[r2SCAN on HSE06 geometries] monoclinic HfO2 (P21/c), S on O's site next to S on O's site, charge -1, spin 1/2, on the O site with 3 Hf at a mean 2.08 Å and the O site with 3 Hf at a mean 2.08 Å, about C1 symmetry, nucleus: Hf with 7 O at 2.04 to 2.28 Å, 3.35 Å from the atom with the most spin (remark: hardly checked against measurements for such a metal; the orbital term is left out, and may be large; the isotropic part lacks core polarization): Hf-177 isotropic HFCC = -11.5 MHz, ¹⁷⁷Hf anisotropic hyperfine parameter b (A∥ = a + 2b) = 1.40 MHz